Computed values

According to r2SCAN molecular dynamics, the N recoil in cubic BN (F-43m) (56.3 eV transferred to an atom coordinated to 4 B, single event, 184 atoms per cell, 0 K, initial momentum along [0.32 -0.48 1], 26° off the direction to a bonded atom, N lying 4.4 Å downrange at a lateral offset of 0.6 Å) has a final number of boron vacancies (V_B) of 0.00, a final number of nitrogen vacancies (V_N) of 1, a number of surviving interstitials, off-site atoms and antisites of 2, a number of atoms that replaced another atom of the same element of 0.00 and a distance between the initial and final positions of the primary knock-on atom (PKA) of 3.0 Å.